1. a free-standing (001) film of 6 cation layers cut from monoclinic (P21/c) ZrO2, 2×1 cell, bare, doped with 1 Hf for Zr per 54 Å² cell, dopants in the second cation layer: r2SCAN on r2SCAN+rVV10 geometries (remark: not checked against measurements) solution energy (taking up monoclinic HfO2 and giving off monoclinic ZrO2) -0.007 eV per Hf, E<sub>vac</sub> offset change vs. undoped film (dopant-side face − far face) 0.02 eV